DFT results

According to DFT-PBEsol, cubic NiCo3 [Pm-3m] has a DOS within ~0.2 eV of EF of 1.086 states/eV per atom, a Fermi-surface average of vF of 3.152 10⁵ m/s, a spin polarisation near the Fermi level of -71.27 % and a highest spin magnetic moment among all atomic sites of 1.649 Bohr magnetons.